{"compound": "ordered Na₀.₈Li₀.₂I", "space_group": "R3̄m", "system": "under biaxial strain of -1% in the (112̄0) plane", "method": "DFT (PBEsol)", "volume per atom [Å³ per atom]": 31.1}
{"compound": "RhCoZnAl", "space_group": "F4̄3m", "method": "DFT-LDA", "volume per atom [Å³ per atom]": 12.0}